Formula  Space group  System  Functional  Remark  Result
RbTmO2  R-3m  -  PBEsol  -  near-Fermi-level density of states (DOS, window half-width ≈ 0.2 eV) 1.542 states/eV per atom; mean Fermi velocity ⟨vF⟩ 0.339 10⁵ m/s; spin polarisation in the vicinity of the Fermi level -100 %; largest on-site spin moment 1.801 Bohr magnetons
Mn2FeAl  #99  nickel-for-manganese substitution (next to 4 Al and 8 Mn), 1 in 16  r2SCAN  doubtful  near-Fermi-level density of states (DOS, window half-width ≈ 0.4 eV) 0.688 states/eV per atom; spin polarisation in the vicinity of the Fermi level -30.54 %; total spin moment ms of the cell 4.687 Bohr magnetons; largest on-site spin moment 3.827 Bohr magnetons
YAgS2  #19  -  PBEsol  -  shear modulus (VRH average) 28.93 GPa; isotropic Young's modulus in the Voigt–Reuss–Hill (VRH) scheme 76.41 GPa; polycrystalline Poisson's ratio ν (Hill average) 0.321
Na2H4NiSe2O10  #2  nitrogen-for-oxygen substitution (site 4 of 5), 1 in 20  PBEsol+DMFT  -  maximum dynamically screened moment of a d shell in the paramagnetic state 1.874 Bohr magnetons; largest instantaneous d-shell magnetic moment 1.908 Bohr magnetons
NaClF2  #166  (10-10) slab, 5.4 Å film  PET-MAD-S 1.6+D3(BJ) (machine-learned potential)  -  surface energy γ 0.4 J/m2
Fr2CoF6  #225  cesium-for-francium substitution, 12.5% Cs  HSE06  doubtful: the run may have ended in a false, metastable or unconverged electronic or spin state  calculated largest spacing between adjacent energy levels near the Fermi level 3.299 eV; calculated E_gap (HOMO-LUMO) 3.299 eV; total spin moment ms of the cell 4 Bohr magnetons; largest on-site spin moment 1.148 Bohr magnetons
Hf3Zn3N  #227  silver-for-zinc substitution (6-fold site), 1 in 12  PET-MAD-S 1.6 (machine-learned potential)  -  substitution energy 0.4 eV
Rb5Cl4I  I4/mmm  -  PET-OMat-S (machine-learned potential)  -  single-crystal elastic constant C44 4.42 GPa; polycrystalline Poisson's ratio ν (Hill average) 0.271; polycrystalline P-wave velocity 2.739 km s⁻¹; vt (polycrystal) 1.536 km s⁻¹; Debye temperature from elastic constants 147.4 K
antifluorite lithium oxide  -  (311) slab, 18.0 Å film  HSE06  -  average nearest-neighbour interatomic distance 1.901 Å; distance between the top and bottom atomic planes of the slab 16.93 Å; shortest interatomic contact 1.701 Å
La3SnO2  I4/mmm  H substituting for O, 1 in 10  r2SCAN+D3(BJ)  -  substitution energy 5.7 eV
HfRuSi  Pnma  (010) surface, 6.1 Å film  r2SCAN+SOC  -  surface energy γ 2.6 J/m2
Sr3SSe2  #71  neutral selenium vacancy defect, 30-atom cell  r2SCAN+D4  -  total spin moment ms of the cell 0.000 Bohr magnetons; largest on-site spin moment 0.000 Bohr magnetons
Cu2CdGeTe4  #42  -  PBEsol  -  mean atomic volume 28 Å³ per atom
MnSb2S4  #2  bromine-for-sulfur substitution (site 2 of 4), 1 in 16  LDA  not the ground state; doubtful: the moment doesn't fit the electron count, so bands are partly filled on this k-mesh  total spin moment ms of the cell 19.68 Bohr magnetons; largest on-site spin moment 4.137 Bohr magnetons
Y2Rh3Si  #166  neutral boron interstitial, 24-atom cell, from the pure elements  PBEsol  -  ΔEf 1.4 eV
Mg3Cd2HgS6  #8  neutral sulfur vacancy defect (site 3 of 6), 36-atom cell  r2SCAN  -  mean radial shift ⟨Δr⟩ of the defect's first neighbours (negative if inward) -0.213 Å; greatest distance moved by any host atom 0.850 Å
Sn3O4  P21/c  -  HSEsol  -  calculated direct gap Eg,dir 2.798 eV
TiMo2NbTe3Se5  #6  -  optB88-vdW  doubtful: it includes the strain energy of another functional's geometry  enthalpy of formation -0.6 eV atom⁻¹
Au9Sn  #12  (010) slab, 6.2 Å film  r2SCAN  -  average nearest-neighbour interatomic distance 2.858 Å; distance between the top and bottom atomic planes of the slab 4.379 Å; shortest interatomic contact 2.826 Å
Pt2CuIn4  #166  (10-11) slab, 3.7 Å film  r2SCAN  -  calculated VBM–CBM gap 0.0 eV
Y2RhSi2  #127  (100) slab, 9.7 Å film  PBEsol  -  E_vac − EF 3.4 eV
ZrMoO4  #65  neutral zirconium vacancy defect, 24-atom cell, from the pure elements  r2SCAN  -  ΔEf 7.4 eV
Ti6Ga2P  #189  -  MS-B86bl  -  near-Fermi-level density of states (DOS, window half-width ≈ 0.4 eV) 0.904 states/eV per atom
IrGeP  #31  (010) slab, 10.8 Å film  GAM  -  surface energy γ 1.6 J/m2
ZrPtSSe3  -  Y substituting for Zr in a sheet, 1 in 6  r2SCAN  -  calculated largest spacing between adjacent energy levels near the Fermi level 0.817 eV; calculated E_gap (HOMO-LUMO) 0.000 eV
CaPd4Ga6  #187  -  HISS  -  near-Fermi-level density of states (DOS, window half-width ≈ 0.4 eV) 0.271 states/eV per atom
Zn3TlInSe6  #146  -  AM05  doubtful: it includes the strain energy of another functional's geometry  E_mix (ref. Zn3In2Se6 and Zn3Tl2Se6, both R3) 0.404 meV/atom
Si6C5Ge  #21  neutral silicon vacancy defect (4-fold site), 48-atom cell, from the pure elements  MS1  doubtful: it includes the strain energy of another functional's geometry  ΔEf 5.8 eV
1T-ZrTe2  P-3m1  Sc substituting for Zr, 1 in 9  rev-vdW-DF2  -  near-Fermi-level density of states (DOS, window half-width ≈ 0.4 eV) 0.313 states/eV per atom
PdIn2  I4/mcm  neutral Pd interstitial, 24-atom cell  HSE12  -  near-Fermi-level density of states (DOS, window half-width ≈ 0.4 eV) 0.322 states/eV per atom
Ba2ScPbO6  #225  neutral carbon interstitial, 30-atom cell  r2SCAN  doubtful: the average over energy may be far from the value at the Fermi level itself, and can even change the other way  near-Fermi-level density of states (DOS, window half-width ≈ 0.4 eV) 0.089 states/eV per atom
TiGa3O6  #146  -  optB88-vdW  doubtful: it includes the strain energy of another functional's geometry  E_mix (ref. Ga2O3 and Ti2O3, both R-3c) 66.73 meV/atom